formula  system  method  remark  binding energy (positive if bound) relative to interstitial H 4.7 Å into the amorphous InGaZnO4, Fermi level at the VBM of amorphous InGaZnO4 [eV]  H binding energy relative to interstitial H 4.7 Å into a-InGaZnO4, positive if bound, EF at midgap of a-InGaZnO4 [eV]  binding energy relative to interstitial H 4.7 Å into amorphous InGaZnO4, bound positive, Fermi level at the amorphous InGaZnO4 conduction band edge [eV]
Ti substituting for Ga, with H added, near the a-Al2O3/a-InGaZnO4 interface  2.2 Å into the amorphous InGaZnO4 from interface 1  DFT-HSE06  one site in one model; includes a wider rearrangement of the stack; not checked against measurements  -0.28  -0.28  -0.28